DFT results

* InGaZnO4 in P2/m, N on O's site next to W on In's site, Ga and Zn ordered in rows, charge +1, spin 1/2, on the In site with 6 O at a mean 2.19 Å and the O site with 1 Ga and 3 In at a mean 2.15 Å, about Cs symmetry, nucleus: Zn with 4 O at 1.96 to 2.02 Å, 3.64 Å from the atom with the most spin, mean of 2 alike: PBEsol on HSE06 geometries (remark: sensitive to the k-mesh; the isotropic part lacks core polarization) isotropic part of the zinc-67 hyperfine coupling 0.86 MHz, b(⁶⁷Zn) (hyperfine convention A∥ = a + 2b) 0.24 MHz
* Mn ad-cluster of 5 atoms on Ti(0001), minimum-energy configuration found, non-reacted with the surface: RPBE (remark: the same calculation in r2SCAN+rVV10 missed its lab check; a larger cell may hold a lower, longer shape; rests on an intact structure that is metastable against reacting with the surface; the slab's magnetism may be an artefact) E_(N−1) + E1 − EN (adsorbed clusters and isolated adatom) 0.16 eV, energy cost of dividing into two surface-bound clusters with 3 and 2 atoms 0.10 eV
* CHF3 on the bare MgO(100) surface, 0.71 intact molecules per nm²: r2SCAN+rVV10 E_def(surface) 0.02 eV, deformation energy of the adsorbate 0.01 eV, adsorbate-surface interaction energy E_int at the adsorbed geometry -0.41 eV, E_ads,nl (nonlocal dispersion part of the adsorption energy) -0.16 eV, change in zero-point vibrational energy on adsorption 0.02 eV, largest harmonic wavenumber of the adsorbed species 3144 cm-1
* cubic CdMg3Te4 in P-43m, No. 215, Pd at an interstitial site (Pd_i), alloy with ordered site occupancies: DD-RSH-CAM (remark: a lower state may be missing; this method missed its lab check) upper limit of the stable charge-state range 1 e, lowest value of q among the stable charge states 0.00 e
* rutile (O2Ti), Ti monovacancy (V_Ti), M_tot = 1 μ_B at q = -3, M_tot = 0 μ_B at q = -4: HISS (remark: one charge is never the lowest (negative U); depends on the cell's size; the host also self-traps holes; from an extrapolated curve; such barriers missed their lab check, and real ones can be far lower) classical barrier for hole capture at charge state -4 (configuration-coordinate diagram) 0.11 eV, Marcus barrier for hole capture in charge state -4 0.10 eV
* the third transition state in the aqueous cleavage of the Si-Si bond of Si(OH)3-Si(OH)3 (a cluster model of silicon) by F⁻, 3 further explicit waters, etchant at 1 mol/L, associative path; at this point: H transfer: ωB97M-V/SMD//B3LYP-D4 IAO atomic charge at the Si centre 1.96 e, intrinsic atomic orbital (IAO) charge of the departing silicon 1.10 e
* bilayer of GaSe-type GaInS2 (S-Ga-In-S from the bottom) on GaSe in AbbA CbbC stacking, sites labeled bottom to top, uppercase for anions and lowercase for cations, strained to the same lattice parameter: rev-vdW-DF2 (remark: not checked against measurements; sensitive to the choice of valence shells) energy relative to AbbA BaaB stacking -4.30 meV per unit cell, vdW gap d_vdW (atomic plane to atomic plane) 3.089 Å
* AlF3, struck F lattice atom, 176-atom α-AlF3 supercell at 0 K, knock-on atom bonded to 2 Al, direction [-0.74 -0.26 1 0.58], angle to nearest bond 97°, miss distance 0.1 Å at the F atom 2.9 Å ahead, single MD run after a 24.8 eV kick: RPBE on r2SCAN geometries (remark: not checked against measurements) trajectory maximum of E_pot − E_pot(perfect crystal) 15.96 eV
* Si on W's site in amorphous W39Si23N38, mean over sites: r²SCAN (remark: not checked against measurements; a learned potential made the glass; sites were chosen for an easy hop of the host's atom) hopping barrier to a neighbouring vacant W site 0.71 eV
* short-circuited Mo(110)/wurtzite Al0.67Sc0.33N(0001)/Mo(110) capacitor, 8 cation planes thick, ordered alloy with zigzag chains of the rarer cation, bcc Mo strained to fit the film, abrupt single-domain model, with Hf in place of all the outermost cations at its top interface, polarized away from the top interface: RPBE on r2SCAN+rVV10 geometries (remark: not checked against measurements) out-of-plane electric field in the film (negative when opposite to the polarization) 2.6 MV/cm
* AlH(CH3) on Al/Sc-terminated Al3Sc(111) in the presence of preadsorbed N(CH3)2 (4.3 × 10¹⁴ cm⁻²), cell cross-section 1.16 nm^2: rev-vdW-DF2 (remark: this method missed its lab check on clean surfaces; the layer rearranges into a higher form than its reference, and a lower one may exist) formation energy relative to Al(s) and CH4(g) -0.47 eV
* Sn-O bond breaking by HF2⁻(aq) in SnO2 modeled as a Sn(OH)2F-OSn(OH)3 cluster, pathway with the entering group first bound to the metal, at 1 M etchant with 3 more explicit waters: ωB97M-V/C-PCM//B3LYP-D4 (remark: this method missed its lab check; the metal has fewer neighbors than in many solids, so may react far more easily than its film; the metal may hold too few waters; ωB97M-V's barriers on metals are below measured ones; forms with a further bridge, which can be much lower, were left out) free energy of activation ΔG_act (25 °C, max. rise from reactants or any prior minimum) 76.7 kJ mol⁻¹, log10(k_Eyring/s⁻¹) per bond at 25 °C with 1 mol/L etchant -0.6
* free-standing HfO2 slab (parent phase: tetragonal P42/nmc, orientation: (101), cation layers: 6), indexed on a 3.6 × 3.6 × 5.2 Å cell, with 2 H2O taken up on each face, doped with 1 Ti for Hf per 45 Å² cell, dopants in the second cation layer at the face with the lower vacuum level before doping: r2SCAN+rVV10 (remark: not checked against measurements; the doped film is only metastable; sensitive to the arrangement of H) ΔE_vac(doped) − ΔE_vac(undoped), both taken as the originally higher-E_vac face minus the originally lower one 0.48 eV
* one Sc atom on free-standing monolayer 1T-HfSe2 with two Se vacancies, one in each face and as close as they can be: RPBE on r2SCAN+rVV10 geometries (remark: not checked against measurements; may not be converged; the empty opening is metastable) ΔE‡ for passage through the sheet, relative to the landing site 1.34 eV
* Ba-doped monoclinic HfO2 (P21/c) with Ba on 6.25% of cation sites and charge-compensating vacancies on 3.12% of O sites, in-plane lattice fixed to the polar phase's (001) plane at -2% biaxial strain, most stable orientation of this phase, one Hf30Ba2O62 special quasirandom structure: r2SCAN+rVV10 (remark: the monoclinic phase is strongly distorted) average effective coordination number of Ba 6.5, mean bond length at Ba sites 2.588 Å, average effective coordination number of Hf 6.2, mean bond length at Hf sites 2.098 Å, average effective coordination number of O 3.1, mean bond length at O sites 2.102 Å
* reaction SiI3OCH(CH2N(CH3)2)(CH3)* ⟶ dmap* + SiI3* on a NiSi(010) slab terminated by Ni and Si (cell axes ordered b < a < c), dmap: 1-dimethylamino-2-propoxide: rev-vdW-DF2 (remark: this method missed its lab check; the path may rise further; it probably has a faster way to split; only an estimate, as no saddle converged) TS energy vs. gas-phase reactant -1.62 eV